Simulation summary

compound	symmetry	system	theory	remark	result
4H-SiC	-	F–Mg complex (F(i)–Mg(Si)), Si(k) site, total magnetization 2 μ_B (q = +1) and 1 μ_B (q = 0)	DD-r2SCAN	the spin is unsure; such values missed their lab check	vertical optical emission energy, conduction band to defect, charge +1 before capture 2.39 eV; vertical electron photoionization energy of the defect in charge state 0 3.23 eV; vertical transition energy for radiative hole capture, initial charge state 0 0.27 eV; vertical excitation energy from the VBM to the defect level, initial charge state +1 1.12 eV
hydroxylated monoclinic HfO2(-111), with 2.3 terminal OH, 2.3 bridging OH and 2.3 H2O per nm²	-	reaction O-H* + AlCl3 → O-AlCl2* + HCl (first ligand exchange), computational cell spanning 1.31 nm^2	HSE06-D3(BJ)//r2SCAN+rVV10	not checked against measurements; includes a rearrangement of the surface; other bonds change too	adsorption energy prior to reaction (negative values indicate binding) -3.19 eV
a-In-Zn-O (cation ratio In:Zn = 1:2)	-	Zn atom (bonded to 4 O; 3.61 Å from the defect) at an O vacancy holding two H (charge 0; as two H on metals; the missing O was bonded to 1 In and 3 Zn; nearest metals Zn at 1.9 Å, Zn at 2.0 Å, In at 2.1 Å, Zn at 2.7 Å and Zn at 2.9 Å)	HSE06 on r2SCAN geometries	such values missed their lab check; a learned potential made the glass	⁶⁷Zn quadrupole coupling constant (C_Q) -9.1 MHz
MgO	Fm-3m	B on Mg's site next to Ti on Mg's site, charge -1, spin 1, about Cs symmetry, nucleus: Mg with 6 O at 1.96 to 2.14 Å, 6.64 Å from the atom with the most spin	PBEsol on HSE06 geometries	the isotropic part lacks core polarization	A_iso(²⁵Mg) -1.93 MHz; anisotropic ²⁵Mg hyperfine coupling constant b (A∥ = a + 2b) -0.11 MHz